[HSE06] zinc(II) oxide, oxygen–zinc divacancy, net spin moment: 1 μB for charge +1, 0 μB for charge 0 (remark: such energies were too low in their lab check): vertical emission energy for radiative electron capture at charge state +1 = 1.23 eV, vertical valence-band-to-defect transition energy, initial charge +1 = 1.31 eV
[HSE06] anatase titania, Bi substituting for Ti, net spin moment: 1 μB for charge 0, 0 μB for charge -1 (remark: one charge is never the lowest (negative U); such energies were too low in their lab check): vertical emission energy for radiative electron capture at charge state 0 = 0.41 eV, vertical photoionisation energy for electron release from charge state -1 = 2.24 eV
[r²SCAN] m-hafnia, defect pair of Sn substituting for Hf and H at an interstitial site, net spin moment: 1 μB for charge -2, 0 μB for charge -3 (remark: one charge is never the lowest (negative U); the pair isn't bound at some charges; the host also self-traps holes; such energies were too low in their lab check): classical (Franck-Condon) emission energy for radiative hole capture at charge -3 = 2.50 eV
[DD-r2SCAN] HZO (Pc), oxygen–zirconium divacancy, on the O sublattice with 2 Hf and 1 Zr neighbours, average bond length 2.11 Å, total magnetization 1 μB for q = +1 and 0 μB for q = 0, in a metastable structure at q = 0 (remark: the host also self-traps holes; such values missed their lab check): classical (Franck-Condon) emission energy for radiative hole capture at charge 0 = 0.34 eV, vertical valence-band-to-defect transition energy, initial charge +1 = 3.55 eV
[HISS] gallium(III) arsenide, Fe at an interstitial site, spin magnetic moments of 4 and 3 μB in charge states +2 and +1, respectively, metastable in charge state +1 (remark: such values missed their lab check): vertical emission energy for radiative electron capture at charge state +2 = 1.14 eV, vertical photoionisation energy for electron release from charge state +1 = 1.45 eV, classical (Franck-Condon) emission energy for radiative hole capture at charge +1 = 0.27 eV, vertical valence-band-to-defect transition energy, initial charge +2 = 0.58 eV
[HSE06] silicon, defect pair of a substitutional Bi atom and a substitutional Te atom, net spin moment: 1 μB for charge +2, 0 μB for charge +1 (remark: one charge is never the lowest (negative U); it has rearranged away from the named sites; the pair isn't bound at some charges; such energies were too low in their lab check): vertical emission energy for radiative electron capture at charge state +2 = 0.59 eV, vertical valence-band-to-defect transition energy, initial charge +2 = 0.55 eV
[HISS] α-aluminum oxide, Pt substituting for Al, net spin moment: 1 μB for charge -2, 0 μB for charge -3 (remark: one charge is never the lowest (negative U); such values missed their lab check): vertical emission energy for radiative electron capture at charge state -2 = 0.71 eV, vertical photoionisation energy for electron release from charge state -3 = 4.14 eV, classical (Franck-Condon) emission energy for radiative hole capture at charge -3 = 5.31 eV, vertical valence-band-to-defect transition energy, initial charge -2 = 8.73 eV
[HSE06] monoclinic gallium(III) oxide, K substituting for Ga, Ga site in a shell of 4 O, mean radius 1.84 Å, charge states +2 and +1 with net moments of 4 μB and 3 μB respectively, the +1 state being metastable (remark: the same atoms are lower as another defect; the spin is unsure; such energies were too low in their lab check): vertical emission energy for radiative electron capture at charge state +2 = 2.64 eV